Simulation summary

transition-state theory on r2SCAN+rVV10 run on a single Au adatom on bare α-quartz SiO2(0001), closed by siloxane bridges (remark: this method missed its lab check on barriers; the prefactor is assumed, and may be tenfold off; only a scale, as the barrier is under 3 kT) finished: Γ_hop per path in the second easiest direction at 25 °C = 4.9e+11 s⁻¹, Γ_hop per path in the second easiest direction at 100 °C = 1e+12 s⁻¹, Γ_hop per path in the second easiest direction at 250 °C = 2.6e+12 s⁻¹, Γ_hop per path in the second easiest direction at 400 °C = 4.6e+12 s⁻¹
PBEsol ΔSCF on r2SCAN+rVV10 geometries run on OH-terminated amorphous InGaZnO4 (6.9 OH nm⁻²), C atom (in C3H9Si; bonded to 3 H and Si; one of 3 alike) of reacted SiMe3Cl (split into C3H9Si (on O) and Cl (on In)), coverage 0.86 per nm² (remark: its lab check passed, but had no case like this; one small patch, and a learned potential made the glass; the surface is metastable, as it has a lower form; other products may be lower) finished: BE(C 1s) relative to E_vac of the surface prior to adsorption (single-line experimental calibration) = 289.40 eV
RPBE//rev-vdW-DF2 run on the reaction Ru(EtCp)(dmpd)* → Ru(dmpd)* + (EtCp)* on Ru(0001), dmpd: 2,4-dimethylpentadienyl (remark: an adsorbed state has a lower form, perhaps behind a barrier; a lower path, on which other bonds change too, may exist; DFT didn't follow the whole path; the saddle is mainly another motion than the bond's breaking; the reactant is unbound in this method, so this means little) finished: forward activation barrier from the adsorbed reactant = 1.17 eV
DD-PBE0 on HSE06 geometries run on diamond cubic Si, C at a substitutional site paired with Pt at a substitutional site (C_Si–Pt_Si), charge -1, spin 1/2, about Cs symmetry, nucleus: Si with 4 Si at 2.35 to 2.37 Å, 6.02 Å from the atom with the most spin, mean of 2 alike finished: atomic spin population (Voronoi partitioning) = 0.029 electrons
binary-encounter-Bethe (BEB) theory on Hartree-Fock orbitals with an ωB97M-V threshold run on gaseous Cu(NMe2)2, name: bis(dimethylamido)copper (remark: not checked against measurements; its ionization threshold is unsure; Hartree-Fock's electronic state may differ from DFT's) finished: total electron ionization cross section at 50 eV = 17.6 Å², total electron ionization cross section at 70 eV = 18.8 Å², total electron ionization cross section at 100 eV = 18.6 Å², total electron ionization cross section at 200 eV = 15.2 Å², total electron ionization cross section at 500 eV = 9.27 Å², total electron ionization cross section at 1000 eV = 5.74 Å²
LAK on r2SCAN geometries run on amorphous In-Zn oxide (In:Zn = 1:3), O atom (neighbours Zn at 1.98 Å (which has 4 O), Zn at 2.06 Å (5 O), Zn at 2.08 Å (4 O), In at 2.36 Å (4 O); 2.64 Å from the defect) at an O vacancy (charge +1; the missing O was bonded to 1 In and 3 Zn; nearest metals In at 1.9 Å, Zn at 2.0 Å, Zn at 2.1 Å, Zn at 2.3 Å and Zn at 3.4 Å) (remark: not checked against measurements; a learned potential made the glass; it may ionize in a larger cell; this form is never the stable one in HSE06) finished: contact hyperfine parameter for O-17 = -61.7 MHz, principal ¹⁷O HFCC (smallest in magnitude) = -50.3 MHz, intermediate-magnitude principal component of the oxygen-17 hyperfine interaction = -50.4 MHz, oxygen-17 principal hyperfine parameter A of largest magnitude = -84.3 MHz
r2SCAN+rVV10 run on amorphous Si3N4 with 4.3×10¹⁴ cm⁻² NH2 and 4.3×10¹⁴ cm⁻² NH, reaction N-[C3H7Cl2Si]* + HfCl4 → N-HfCl3* + [C3H7Cl2Si]Cl at a full inhibitor layer of trichloro(propyl)silane (bound by Si(nPr)Cl3 + H* → SiC3H7Cl2* + HCl; 2.6 per nm²), 1.16 nm² cell (remark: not checked against measurements; a higher saddle may lie on the way; its edge-sharing tetrahedra may be unusually reactive; one patch of a glass that a learned potential made; the slab has a lower form) finished: transition-state energy relative to the separated reactants = 2.34 eV, reaction barrier from the adsorbed state = 3.00 eV
r2SCAN+rVV10 run on amorphous Al2O3 surface with an OH density of 7.2 nm⁻², trimethylaluminium adsorbed on a full inhibitor layer of acetic acid (bound by AcOH + OH* → C2H3O2* + H2O; 5.4 per nm²), less one molecule per cell,, 1.11 nm² cell (remark: not checked against measurements; one patch of a glass that a learned potential made; the reference layer relaxed to a lower form; the slab has a lower form) finished: molecular E_ads, negative for exothermic adsorption = -1.50 eV